Simulation summary

* MoW3Rh8 (P-1): PBEsol density of electronic states g(E) within roughly 0.4 eV on either side of the Fermi level 0.739 states/eV per atom, G_Hill 158.3 GPa, modulus of elasticity (Hill average) 406.7 GPa, maximum zone-centre phonon frequency ω_max of the modelled cell 268.4 cm⁻¹, energy per atom referenced to the Cm atomic arrangement 0.067 meV/atom, ν_VRH 0.284
* AgAuGa2Te8 (P-1): OFR2 calculated band gap E_g 0.0 eV
* InSb (P4_2/mnm): r2SCAN+rVV10 (remark: doubtful: the gap is so narrow that the bands may be crossed or inverted) calculated minimum direct band gap 0.087 eV [observed: InSb (cubic, F-43m): band gap = 0.18 eV (300 K)]
* Sc3PTe2 (C2/c): r²SCAN volume per atom 23 Å^3/atom
* TaMo2Ni (R-3m): PET-OMat-S (machine-learned potential) volume per atom 16 Å^3/atom
* LaAgSe (P4/nmm): WC density of electronic states g(E) within roughly 0.2 eV on either side of the Fermi level 0.184 states/eV per atom
* CdAsI (P21/m), on the lattice of CdSbI: r2SCAN+D3(BJ) compression modulus 4 GPa
* Ba4Mg4AsP3O2 (Amm2): HSE06 distance from O to its farthest first-shell neighbor 2.175 angstrom